{"formula": "orthorhombic LaAuGa", "sg": "Imm2", "xc": "r2SCAN", "electron-phonon coupling constant λ": 0.276, "electrons' mean free path at 300 K [nm]": 7.815}
{"formula": "Cs4BeP2", "sg": "R-3m", "xc": "r2SCAN", "mean electron mass [electron masses]": 0.38}
{"formula": "hexagonal HgZnSSe", "sg": "P63mc", "xc": "LMBJ", "mean electron mass [electron masses]": 0.16}
{"formula": "tetragonal CsKH2Cl4", "sg": "I422", "xc": "PBEsol", "calculated smallest direct gap [eV]": 5.317}
{"formula": "monoclinic Ca2HfZrSb4", "sg": "P2/m", "xc": "MS-PBEl", "energy of formation [eV per atom]": -0.76}
{"formula": "Pd2Au8InSn", "sg": "P-1", "xc": "PBEsol", "longitudinal speed of sound in a polycrystal [km/s]": 3.419, "transverse speed of sound in a polycrystal [km/s]": 1.275, "elastic Debye temperature [K]": 166.9}
{"formula": "RbPtO6I", "sg": "P312", "case": "+1.6% biaxial strain in the (11-20) plane, other dimensions held", "xc": "PBEsol", "static permittivity": 7.6}
{"formula": "monoclinic Mg3CdS3Se", "sg": "Cm", "xc": "optB88-vdW", "remark": "doubtful: it includes the strain energy of another functional's geometry", "energy of formation [eV per atom]": -1.37}
{"formula": "triclinic W2SSe3", "sg": "P-1", "xc": "r²SCAN+rVV10", "lowest optical phonon at the zone centre (negative if imaginary) [cm⁻¹]": 105.7}
{"formula": "rhombohedral CsNaSn2Cl6", "sg": "R3", "xc": "SG4", "mean electron mass [electron masses]": 1.21}
{"formula": "rhombohedral YZnNS", "sg": "R-3m", "xc": "PET-OMat-S+D3(BJ) (machine-learned potential)", "remark": "without LO-TO splitting", "top optical phonon [cm⁻¹]": 444}
{"formula": "TiVCSi", "sg": "P-3m1", "xc": "rVV10", "energy of formation [eV per atom]": -0.62}